DFT results

Within r2SCAN, Sr2Ge3O8 in C2/m is found to have a total magnetic moment per atom of 0.00 μB/atom. NiGa5 in I4/mcm was studied in r2SCAN, where its total magnetic moment per atom equals 0.00 μB/atom. Within r2SCAN+U, double perovskite Ca2MnWO6 is found to have a total magnetic moment per atom of 0.00 μB/atom. Within optB86b-vdW, HfTeS in P3m1 is found to have a total magnetic moment per atom of 0.00 μB/atom.